Simulation summary

## NbAgK2S4 [No. 70]
DFT (r2SCAN) results
energy of formation: -1.2 eV per atom

## Ni2CoPtB2 [No. 42], lattice parameters set to MnCoNi2B2 values
DFT-PBEsol results
mean distance to the nearest neighbour: 2.092 Å
mean distance from the Pt site to its 15 nearest neighbours: 2.455 Å

## Zr3HfO8 [No. 38]
MACE-MPA-0 (machine-learned potential) results
volume: 12 Å³ per atom

## Sn3PbGe4Si4 [Cm]
GFN1-xTB (tight binding) results
volume: 27 Å³ per atom

## K3Cl2Br [No. 187], P-6m2-ordered, unlike-pair fraction 19%
DFT-PBE results
density: 2.192 g/cm³
mean distance to the nearest neighbour: 3.229 Å
lattice constant a: 4.442 Å
lattice constant c: 23.77 Å

## molybdenum(IV) selenide, sheet, biaxial strain ε∥ = +1%
DFT-PBEsol results
ionization potential: 5.4 eV

## ZrLu3S4 [No. 221]
DFT-PBE results
volume: 19 Å³ per atom

## HgCdTe2 [No. 156]
PW91 results
elastic constant C44: 8.00 GPa
Poisson's ratio (Hill average): 0.368
longitudinal speed of sound in a polycrystal: 2.821 km/s
transverse speed of sound in a polycrystal: 1.291 km/s
elastic Debye temperature: 129.9 K

## Sr2HfTiO6 [P4/mmm], -1% biaxial strain in the (001) plane
DFT-PBEsol results
volume: 13 Å³ per atom

## Al2GaAuSb4 [No. 8]
PET-MAD-S 1.6 (machine-learned potential) results
shear modulus (Hill average): 16.53 GPa
Young's modulus (Hill average): 44.95 GPa
Poisson's ratio (Hill average): 0.360
longitudinal speed of sound in a polycrystal: 3.638 km/s
transverse speed of sound in a polycrystal: 1.701 km/s
elastic Debye temperature: 184.8 K

## Cd8S3Te5 [No. 156], uniaxial strain ∥ [0001]: +1%
DFT-PBEsol results
volume: 31 Å³ per atom

## Ni4Re [No. 87]
DFT-PBEsol results
density: 12.63 g/cm³
mean distance to the nearest neighbour: 2.482 Å
lattice constant a: 5.607 Å
lattice constant c: 3.522 Å
mean distance from the Re site to its 12 nearest neighbours: 2.497 Å